{"formula": "HgZnSSe", "sg": "P3m1, No. 156", "case": "+1% (0001) biaxial strain", "xc": "LAK", "calculated smallest direct gap [eV]": 0.567}
{"formula": "Ca2AsP7", "sg": "P1", "xc": "evGW0@r²SCAN", "calculated smallest direct gap [eV]": 1.674}
{"formula": "InGaS2Se", "sg": "Cm, No. 8", "case": "+2.25% (001) biaxial strain", "xc": "r²SCAN+SOC", "calculated smallest direct gap [eV]": 0.911}
{"formula": "In2GaAlP4", "sg": "Cm, No. 8", "case": "-3.6% (100) biaxial strain", "xc": "DFT (PBEsol)", "calculated smallest direct gap [eV]": 1.072}
{"formula": "wurtzite-derived Mg2SbN3", "case": "under uniaxial strain of -1.6% in the [001] direction", "xc": "r²SCANh", "calculated smallest direct gap [eV]": 2.631}
{"formula": "Cs3Au3P2", "sg": "R-3m, No. 166", "case": "under uniaxial strain of +0.75% in the [11-20] direction", "xc": "DD-PBE0", "calculated smallest direct gap [eV]": 2.056}
{"formula": "zinc-blende CdSe", "case": "uniaxially strained by +2% along [110], zero transverse strain", "xc": "M08-HX", "calculated smallest direct gap [eV]": 3.658, "measured": "unstrained CdSe (sphalerite, F-43m): band gap 1.7 eV (300 K, direct)"}
{"formula": "AgRhO2", "sg": "P63/mmc, No. 194", "xc": "TASK", "calculated smallest direct gap [eV]": 1.185}
{"formula": "MgCd2Zn2Te5", "sg": "R3m, No. 160", "xc": "HSE06 hybrid DFT", "calculated smallest direct gap [eV]": 1.886}
{"formula": "Li2LaAlO4", "sg": "I-42m, No. 121", "case": "+0.8% (110) biaxial strain", "xc": "HSE06 hybrid DFT", "calculated smallest direct gap [eV]": 6.726}
{"formula": "Sr4SnSe5", "sg": "R-3m, No. 166", "xc": "r2SCAN meta-GGA", "calculated smallest direct gap [eV]": 1.875}
{"formula": "SrPbF6", "sg": "R-3, No. 148", "case": "cell parameters taken from SrSnF6", "xc": "r²SCAN0", "calculated smallest direct gap [eV]": 7.616}
{"formula": "BaCdOPo", "sg": "P63mc, No. 186", "xc": "DFT (PBEsol)", "calculated smallest direct gap [eV]": 0.734}
{"formula": "ZnHg3Se4", "sg": "R3m", "xc": "HSE06 hybrid DFT", "calculated smallest direct gap [eV]": 0.205}
{"formula": "Pb4MgS5", "sg": "R-3m, No. 166", "xc": "LAK", "calculated smallest direct gap [eV]": 1.335}
{"formula": "GaAl3BAs5", "sg": "R3m, No. 160", "case": "-0.75% (0001) biaxial strain", "xc": "DD-r²SCANH+SOC", "calculated smallest direct gap [eV]": 0.942}